formula  case  method  quadrupole coupling eQVzz/h of ⁶⁹Ga [MHz]  net spin on the atom (in its Voronoi cell) [electrons]
hexagonal GaN  nearest-neighbor F_i–V_Ga pair, charge -1, spin 1/2, about C1 symmetry, nucleus: Ga with 4 N at 1.94 to 1.95 Å, 4.69 Å from the atom with the most spin  DD-PBE0 on HSE06 geometries  2.43  0.003